DFT results

An Al atom (bonded to 3 Cl, and to O of the surface) of intact adsorbed AlCl3 on OH-terminated amorphous Al₂O₃ (7.2 OH nm⁻²) (adsorption density 0.90 nm⁻²) was studied in PBEsol ΔSCF on r2SCAN+rVV10 geometries (remark: its lab check passed, but had no case like this; one small patch, and a learned potential made the glass; the surface is metastable, as it has a lower form; a bond of the surface opens), where its Al 2p3/2 CLS relative to the substrate component equals 0.82 eV.